RPBE//rev-vdW-DF2 gives the reaction MoI4(g) + 2 Si2H6(g) → MoSi2(s) + 2 SiI2(g) + 6 H2(g) (remark: this method missed its lab check, putting depositions too far uphill) a reaction energy from total electronic energies of -0.56 eV, a thermodynamic driving force as ΔG of reaction at 200 °C, each gas at 1 bar of -3.44 eV, a thermodynamic driving force as ΔG of reaction at 300 °C, each gas at 1 bar of -3.98 eV and a thermodynamic driving force as ΔG of reaction at 400 °C, each gas at 1 bar of -4.52 eV.
optB88-vdW//rev-vdW-DF2 gives the reaction Co(EtCp)2(g) + AlCl3(g) + 13/2 H2(g) → CoAl(s) + 7 C2H4(g) + 3 HCl(g) (remark: this method missed its lab check, putting depositions too far uphill) a reaction energy from total electronic energies of 3.78 eV, a thermodynamic driving force as ΔG of reaction at 200 °C, each gas at 1 bar of 2.37 eV, a thermodynamic driving force as ΔG of reaction at 300 °C, each gas at 1 bar of 1.96 eV and a thermodynamic driving force as ΔG of reaction at 400 °C, each gas at 1 bar of 1.58 eV.
r²SCAN+rVV10//rev-vdW-DF2 predicts that the reaction 3 HfBr4(g) + 4 NH3(g) → Hf3N4(s) + 12 HBr(g) (remark: this method missed its lab check, putting depositions too far uphill) has a reaction energy from total electronic energies of 8.40 eV, a thermodynamic driving force as ΔG of reaction at 200 °C, each gas at 1 bar of 4.55 eV, a thermodynamic driving force as ΔG of reaction at 300 °C, each gas at 1 bar of 4.02 eV and a thermodynamic driving force as ΔG of reaction at 400 °C, each gas at 1 bar of 3.50 eV.
optB88-vdW//rev-vdW-DF2 gives the reaction Ru(C6H6)(chd)(g) + Al(C2H5)3(g) → RuAl(s) + 2 C6H6(g) + 3 C2H4(g) + 5/2 H2(g) (chd: 1,3-cyclohexadiene) (remark: this method missed its lab check, putting depositions too far uphill) a reaction energy from total electronic energies of 0.28 eV, a thermodynamic driving force as ΔG of reaction at 200 °C, each gas at 1 bar of -3.78 eV, a thermodynamic driving force as ΔG of reaction at 300 °C, each gas at 1 bar of -4.49 eV and a thermodynamic driving force as ΔG of reaction at 400 °C, each gas at 1 bar of -5.19 eV.